Calculated properties

crystal & space group & theory & reflectance R at λ = 589 nm [%] & index of refraction at 589 nm & extinction coefficient k at 589 nm & index of refraction at 193 nm & extinction coefficient k at 193 nm \\
\hline
LaY2RhPd2Si3 & Amm2 & r2SCAN & 47.45 & 3.479 & 2.533 & 1.697 & 2.160 \\